DFT results

Formula & Symmetry & Case & Method & Remark & A_iso(²⁹Si) [MHz] & Silicon-29 dipolar hyperfine coupling constant (A∥ − A_iso)/2 [MHz] \\
\hline
diamond cubic Si & Fd-3m & interstitial Os, charge +1, spin 1/2, about D2d symmetry, nucleus: Si with 4 Si at 2.35 to 2.36 Å, 4.53 Å from the atom with the most spin, mean of 4 alike & HSE06 & sensitive to the k-mesh; the isotropic part lacks core polarization & -23.2 & -2.20 \\
4H-SiC & P6₃mc, hexagonal & substitutional P impurity at the Si site next to the C self-interstitial (P_Si–Cᵢ), 4H polytype, charge 0, spin 1/2, on the hexagonal site of Si, about Cs symmetry, nucleus: Si with 4 C at 1.83 to 1.89 Å, 3.62 Å from the atom with the most spin, mean of 2 alike & HSE06 & the isotropic part lacks core polarization & -13.0 & -0.97 \\